Calculations on SiBrCl3* on Si-terminated HfSi(210) (cell axes b < c < a) with r2SCAN+rVV10//rev-vdW-DF2 (remark: the same calculation in rev-vdW-DF2 missed its lab check on binding energies) yield a ΔG of adsorption at 200 °C and a pressure of 10 Pa, harmonic adsorbate model of 0.49 eV, a ΔG of adsorption at 300 °C and a pressure of 10 Pa, harmonic adsorbate model of 0.73 eV and a ΔG of adsorption at 400 °C and a pressure of 10 Pa, harmonic adsorbate model of 0.98 eV.